Formula; Case; Theory; Remark; Transition level above valence band of amorphous In2O3 (+5/+4) [eV]
V_O–S complex near the a-HfO2/a-In2O3 interface; 2.4 Å deep in a-In2O3, measured from interface 1; HISS; "one site in one model; a metastable level in HSE06; the passivant doesn't stay bonded at the defect; includes a wider rearrangement of the stack; the same calculation in HSE06 missed its lab check"; 1.78